DFT results

amorphous SiO2 surface bearing 4.1 OH groups per nm², reaction [C2H3O2]* + HfI4 → I* + [C2H3O2]HfI3 at a full inhibitor layer of acetic acid (bound by AcOH + OH* → C2H3O2* + H2O; 3.4 per nm²), less one molecule per cell,, in-plane cell area 1.45 nm², pressure of the gas 10 Pa by transition-state theory on r²SCAN+rVV10 (remark: not checked against measurements; one patch of a glass that a learned potential made; the slab has a lower form; with estimated vibrations) -> log₁₀ of the net reaction rate per surface site (s⁻¹) at 150 °C, side reactions ignored -8.0, log₁₀ of the net reaction rate per surface site (s⁻¹) at 250 °C, side reactions ignored -4.6, log₁₀ of the net reaction rate per surface site (s⁻¹) at 350 °C, side reactions ignored -4.0